Computed values

r2SCAN+rVV10 run on bare Cu(111), reaction Hf(OtBu)4 → Hf(OtBu)3* + OtBu* (Hf(OtBu)4 = tetrakis(tert-butoxo)hafnium) at a full inhibitor layer of ethanol (bound by EtOH → C2H5O* + ½ H2; 4.7 per nm²), 1.48 nm² cell (remark: the inhibitors move aside, over an unknown barrier) finished: Bader charge on the reacting Cu atom in the transition state = 0.20 e, Bader charge on the reacting Hf atom in the transition state = 2.56 e, Bader charge on the reacting O atom in the transition state = -1.16 e
HSE06-D3(BJ)//r2SCAN+rVV10 run on otherwise clean Ge(001)-2×1, reaction Br* + H* → HBr(g) (recombinative desorption) at the two atoms of one dimer (Ge-Br and Ge-H), 2.56 nm² cell (remark: r2SCAN+rVV10 missed its lab check on barriers; no saddle was found) finished: E_act = 2.10 eV
PBEsol (partly with r2SCAN force constants) + T-matrix and Boltzmann transport run on ZnInGaO4 (R3m), Fe on In's site, ordered model, neutral, 5 unpaired electrons, 1e20 defects/cm³ (remark: the same calculation in r2SCAN missed its lab check; leaves out scattering by the defect's spin or reorientation; the real, disordered material conducts heat much less well) finished: average inverse relaxation time for phonon-defect scattering at 0.5 THz (mass term only) = 0.0043 ns⁻¹, average inverse relaxation time for phonon-defect scattering at 1 THz (mass term only) = 0.065 ns⁻¹, average inverse relaxation time for phonon-defect scattering at 1.5 THz (mass term only) = 0.35 ns⁻¹, average inverse relaxation time for phonon-defect scattering at 2 THz (mass term only) = 0.81 ns⁻¹, average inverse relaxation time for phonon-defect scattering at 3 THz (mass term only) = 11 ns⁻¹, average inverse relaxation time for phonon-defect scattering at 4 THz (mass term only) = 17 ns⁻¹
ωB97M-V/C-PCM//B3LYP-D4 run on Ge-Si oxidation reaction of GeH(SiH3)(OH)-SiH3 (a molecular model of SiGe) with aqueous peroxyacetic acid, stepwise oxidation mechanism, 3 additional explicit waters, etchant concentration 1 mol/L (remark: this method missed its lab check; the change with temperature is unreliable; ωB97M-V's barriers for Ge and SiGe are far above those from measured etch rates) finished: log10 of the pseudo-first-order Eyring rate constant per bond in s⁻¹ at 80 °C and 1 mol/L etchant = -2.2
r2SCAN with HSE06 band edges run on alpha-quartz SiO2, Pd_i (remark: a lower state may be missing; such peaks were too low in GaN) finished: emission maximum assuming radiative hole capture by a center of charge 0 = 2.62 eV
RPBE//rev-vdW-DF2 run on oxygen adatom on CO-precovered rhodium (111) (5.7 × 10¹⁴ CO per cm²), A = 1.57 nm² (remark: the same calculation in rev-vdW-DF2 missed its lab check on clean surfaces; the clean surface's cell may differ in width) finished: change in adsorption energy relative to the clean surface (positive = weaker binding) = 0.26 eV
RPBE//r2SCAN+rVV10 run on H-terminated Si(100)-(2×1), one H per dimer atom, after substituting F for 0.8 H per nm², reaction H(surface) + HF(g) → F(surface) + H2(g), cell area 1.18 nm² (remark: r2SCAN+rVV10 missed its lab check on metals) finished: mean reaction energy between zero coverage and this coverage = -0.85 eV
LAK on r2SCAN geometries run on amorphous In-Ga-Zn oxide (In:Ga:Zn = 2:1:1), Ga atom (bonded to 4 O; 2.65 Å from the defect) at an O vacancy (charge +2; the missing O was bonded to 2 In and 1 Ga; nearest metals In at 2.2 Å, Ga at 2.7 Å, Zn at 2.7 Å, In at 2.7 Å and Zn at 3.0 Å) (remark: such values missed their lab check; a learned potential made the glass) finished: gallium-71 quadrupolar coupling C_Q = -27.8 MHz
DFT-r2SCAN run on ordered Hf0.5Zr0.5O2 (Pc, #7), nearest-neighbor F_O–H_i pair, polar orthorhombic phase, Hf and Zr in alternate (001) planes, charge -2, at a 3-fold site of O, C1 symmetry, local vibrational mode: the 2nd highest of 3 finished: H→D isotope shift of the defect's harmonic vibrational frequency = -358.5 1/cm, harmonic isotopic frequency ratio ω_H/ωD (D substituted for the H atom of the defect) = 1.385
r2SCAN+rVV10 run on 4H-SiC(0001) slab whose top-layer Si atoms are each capped with a single H, etch step (*C)SiH3 + H(g) → *CH + SiH3(g) (H• breaking the last Si-C back bond, from the C side; once the site has reacted with 2 H2), in-plane cell area of 0.98 nm² (remark: may include the relief of strain in an etched pit; on the hexagonally stacked one of this polytype's two terraces) finished: vacuum-referenced energy of the slab's highest occupied state after reaction and desorption of any volatile product = -6.03 eV, vacuum-aligned lowest unoccupied level of the product slab, free of gaseous products = -3.24 eV, dipole moment change Δμz per cell (z pointing out of the surface, after minus before the step, any volatile product removed) = 0.01 e Å
LDA on r2SCAN+rVV10 geometries run on free-standing (100) slab of monoclinic (P21/c) HfO2 with 6 cation layers, 1 NH3 adsorbed on each surface per 27 Å² cell (remark: not checked against measurements) finished: surface energy γ (mean of both faces, relative to the crystal and free NH3 at 0 K) = 0.9 J/m^2, energy with respect to the bulk monoclinic (P21/c) phase and isolated NH3 at 0 K = 245.7 meV per cation, adsorption energy per NH3 relative to the bare film (negative if favorable) = -1.981 eV
RPBE on rescaled r2SCAN geometries run on Ru (P63/mmc, #194), interstitial C paired with Ti substituting for Ru, separated by 3.34 Å, 3 host atoms adjacent to both, 6 Ru around C, 96-site supercell (remark: not checked against measurements) finished: binding energy Eb (positive values indicate an attractive interaction) = 0.145 eV